As4S3O [P1], -3% equibiaxial strain in (001)
functional: r2SCAN+D3(BJ)
E_strained − E_unstrained: 11.38 meV/atom
half-trace of the in-plane stress tensor (compression negative): -2.837 GPa

ZrTe2S6 [C2/m], -3% equibiaxial strain in (001)
functional: rVV10
E_strained − E_unstrained: 10.88 meV/atom
half-trace of the in-plane stress tensor (compression negative): -2.479 GPa